monoclinic NiAuSn$_4$(010) (#14) (12.7 Å thick film) was studied in LDA, where its work function Φ equals 4.46 eV.
Within HSE06, a neutral Cr-on-Al antisite defect (next to 12 Al) in cubic CrAl$_7$ (#225) (Al-rich environment, 32 atoms per supercell) (remark: doubtful: it includes the strain energy of another functional's geometry) is found to have an E$_f$ of -0.01 eV.
Al on the In site in orthorhombic BaCu$_3$InS$_4$ (#40) (1 in every 4 substituted) was studied in r²SCAN+SOC (remark: doubtful: it includes the strain energy of another functional's geometry), where its energy of substitution equals -1.36 eV.
tetragonal ordered AlP$_{0.5}$As$_{0.5}$(110) (#122) (3.9 Å thick film) was studied in HSE06, where its calculated electronic band gap equals 2.87 eV.
Within HSE03, a neutral Cu-on-Al antisite in CuGaAl (P4/nmm) (24-atom cell) is found to have a density of states within about 0.4 eV of the Fermi energy of 0.268 states/eV per atom.
monoclinic InAl$_5$As$_6$(100) (#5) (18.3 Å thick film) was studied in HSE06, where its E$_{vac}$ − E$_{VBM}$ equals 5.73 eV.
Within sX-LDA, Nb3Te2 (I4/mmm) is found to have a density of states within about 0.4 eV of the Fermi energy of 0.471 states/eV per atom.
Within LDA, tetragonal SrNiSi$_3$(100) (#107) (6.2 Å thick film) is found to have a work function Φ of 4.02 eV.
Within r²SCAN+SOC, trigonal Hf$_6$In$_2$N (#164) (remark: doubtful: it includes the strain energy of another functional's geometry) is found to have a formation energy of -0.58 eV/atom.
Within HSE06, monoclinic SrLaO$_4$(010) (#8) (10.1 Å thick film) is found to have a work function Φ of 4.86 eV.
Within PBEsol, monoclinic InAu$_2$SnBi(001) (#12) (8.1 Å thick film) is found to have a calculated electronic band gap of 0.00 eV.
A (110) film of ordered W$_{0.4}$Mo$_{0.6}$ (with a thickness of about 9 Å) was studied in HSE06, where its work function Φ equals 4.81 eV.
tetragonal La$_4$HfAs$_5$(100) (#79) (18.8 Å thick film) was studied in optB88-vdW (remark: doubtful), where its density of states within about 0.2 eV of the Fermi energy equals 0.307 states/eV per atom.
Within r2SCAN, Au1 Cl2 K1 (112̄0) (P6₃/mmc, #194) (film 5.0 angstroms in thickness) is found to have an average nearest-neighbor distance of 2.466 angstrom, a distance between the top and bottom atomic planes of the slab of 2.747 angstrom and a shortest interatomic distance d$_{min}$ of 2.270 angstrom.
Within HSE06, a neutral Pd-on-Pt antisite defect in tetragonal PtPdCu$_6$ (#123) (32-atom host supercell, chemical potentials taken from the elemental phases) (remark: doubtful: it includes the strain energy of another functional's geometry) is found to have an E$_f$ of 0.08 eV.
Within r2SCAN, a neutral Cl interstitial in Tl2MnCl2Br4 (I4/mmm) (36-atom cell, from the pure elements) (remark: doubtful: the cell's symmetry or starting geometry may have kept it from a lower structure) is found to have an E$_f$ of 1.62 eV.
Zr2Zn3 (Cmcm) was studied in r2SCAN, where its density of states within about 0.2 eV of the Fermi energy equals 0.867 states/eV per atom.
tetragonal La$_2$Y$_2$Ge$_2$O (#139) was studied in MACE-MPA-0 (machine-learned potential), where its polycrystalline shear modulus in the Voigt-Reuss-Hill approximation equals 38.99 GPa, its Hill-averaged Young's modulus equals 96.16 GPa, its elastic stiffness c11 equals 130.3 GPa, its elastic stiffness c12 equals 39.80 GPa, its elastic stiffness c13 equals 22.69 GPa and its elastic stiffness c33 equals 113.4 GPa.
Within PBEsol, a neutral Sc-on-Ga antisite in Sc2CoGa (Fm-3m) (32-atom cell, from the pure elements) (remark: not the ground state) is found to have an E$_f$ of 2.46 eV.
Within LDA, tetragonal ScRh$_2$Si$_2$ (#139) is found to have a formation energy of -1.08 eV/atom.
Within HSE06, a neutral Mg monovacancy in rhombohedral Mg$_2$Y$_3$CrS$_8$ (#166) (28-atom host supercell, chemical potentials taken from the elemental phases) (remark: doubtful: it includes the strain energy of another functional's geometry) is found to have an E$_f$ of 6.44 eV.
Within r2SCAN, tetragonal YGa$_6$(101) (#125) (11.6 Å thick film) (remark: doubtful) is found to have a density of states within about 0.2 eV of the Fermi energy of 0.256 states/eV per atom.
Ta on the Cd site in tetragonal CdAs$_2$ (#98) (1 in every 8 substituted) was studied in PBEsol (remark: doubtful: the moment doesn't fit the electron count, so bands are partly filled on this k-mesh), where its total spin magnetic moment of the cell equals 0.852 Bohr magnetons and its maximum local spin moment equals 0.462 Bohr magnetons.
A sheet of monoclinic MoReSe$_4$ (#8) (1 monolayer) was studied in r²SCAN+D3(BJ), where its formation energy equals -0.37 eV/atom.
γ′-Co$_4$N was studied in PBEsol+DMFT, where its max. long-lived d moment (PM state) equals 1.723 Bohr magnetons and its highest instantaneous on-site magnetic moment of the d electrons equals 1.916 Bohr magnetons.
The (10-10) surface of Pd2Ag7 (P-31m) (8.5 Å film) was studied in GAM (remark: doubtful), where its density of states within about 0.2 eV of the Fermi energy equals 0.409 states/eV per atom.
Within MS0, cubic Nb$_6$CoRh (#200) is found to have a density of states within about 0.4 eV of the Fermi energy of 0.884 states/eV per atom.
cubic Se(111) (#221) (6.4 Å thick film) was studied in r2SCAN, where its surface energy per unit area equals 0.69 J/m^2. In the lab, Se (P3121) shows a mean surface energy of 0.291 J/m² (sessile drop).
Within HSE06, monoclinic ordered In$_{0.4}$Al$_{0.6}$P(100) (#5) (8.9 Å thick film) is found to have a calculated electronic band gap of 1.55 eV.
tetragonal BaMg$_2$AgGa (#107) was studied in r2SCAN, where its density of states within about 0.2 eV of the Fermi energy equals 0.698 states/eV per atom, its polycrystalline shear modulus in the Voigt-Reuss-Hill approximation equals 13.61 GPa, its Hill-averaged Young's modulus equals 36.60 GPa, its elastic stiffness c11 equals 69.47 GPa, its elastic stiffness c12 equals 17.07 GPa and its elastic stiffness c13 equals 33.47 GPa.
tetragonal SrZnF$_4$(001) (#88) (8.7 Å thick film) was studied in LDA, where its conduction band minimum below the vacuum level equals 3.56 eV.
Within r²SCAN-L, Gd on the La site in tetragonal LaCoC (#131) (1 in every 8 substituted) is found to have a density of states within about 0.4 eV of the Fermi energy of 0.672 states/eV per atom, a DOS spin polarization near E$_F$ of -2.18 %, a total spin magnetic moment of the cell of 7.185 Bohr magnetons and a maximum local spin moment of 6.751 Bohr magnetons.